Computed values

According to SevenNet-0 (machine-learned potential), CaFeCO2 (P4/mmm) has a compression modulus of 167 GPa.
According to PET-OMAD-S (machine-learned potential), Sr4Cd4Pb3Te3 (Cm) has a compression modulus of 31 GPa.
According to SevenNet-0 (machine-learned potential), TaNbW2 (P2/m) has a compression modulus of 251 GPa.
At the PET-OMat-S (machine-learned potential) level, scandium monobismuthide (Fm-3m) (same cell size and shape as ScSb) shows a compression modulus of 75 GPa.